First-principles data

diffusion of the pair of substitutional Al and a vacancy on Ti sites along the (011) twin boundary in C54 TiSi2, with a the shortest axis and c the longest / r²SCAN (remark: not checked against measurements; a path might leave an antisite behind) / migration energy along [100]: 4.03 eV / lowest-direction migration energy relative to bulk: -0.91 eV / migration barrier in the easiest direction minus the bulk's, plus the segregation energy: -1.92 eV
monoclinic Ga₂O₃, aluminum on the gallium site, Cs-symmetric center with net charge 0 at a 6-coordinated gallium position / r²SCAN / mean separation of the defect's aluminum atom from 4 neighbouring oxygen atoms: 1.900 Å / total spin magnetic moment: 0 μ_B